{"formula": "orthorhombic BaZn2", "sg": "Imma, no. 74", "case": "(110) facet, thickness t = 8.4 Å", "xc": "DFT (PBEsol)", "average nearest-neighbour interatomic distance [Å]": 2.783, "slab thickness d between the centres of the outermost atoms [Å]": 6.998, "smallest interatomic separation [Å]": 2.553}
{"formula": "lithium azide (LiN3)", "sg": "C2/m, no. 12", "case": "(010) facet, thickness t = 9.9 Å", "xc": "hybrid DFT (HSE06)", "average nearest-neighbour interatomic distance [Å]": 1.408, "slab thickness d between the centres of the outermost atoms [Å]": 8.422, "smallest interatomic separation [Å]": 1.162}